Computed values

TlBaSe2 (I-42m)
functional: r2SCAN+rVV10
computed band gap: 1.49 eV

Zr3As2Se (Immm)
functional: r²SCAN
computed band gap: 0.00 eV

LiCuH2 (R-3m)
functional: r²SCAN
computed band gap: 0.27 eV

Rb2(N3)Br (I4/mcm)
functional: HSE06
computed band gap: 5.11 eV

CsNa(IO3)2 (R3)
functional: HSE06
computed band gap: 4.66 eV

(C4H5O2N3)(NH3) (P1)
functional: an optimally tuned hybrid
computed band gap: 5.45 eV

Ba2LaSbO6 (C2/m)
functional: HSE06
computed band gap: 5.81 eV

cubic cesium zirconium iodide
functional: HSE06
computed band gap: 2.60 eV

Li6SrCa2O6 (R-3)
functional: HSE06
computed band gap: 6.18 eV

NaAlBr4 (P212121)
functional: HSE06
computed band gap: 5.40 eV

lead(II) iodide (PbI2) (Pnma)
functional: HSE06
computed band gap: 3.01 eV
expt.: PbI2 (hexagonal, P-3m1): band gap 2.32 eV (298 K)

diboron trisulfide (B2S3) (P1)
functional: HSE06
computed band gap: 3.34 eV
expt.: B2S3 (phase not stated): band gap 3.7 eV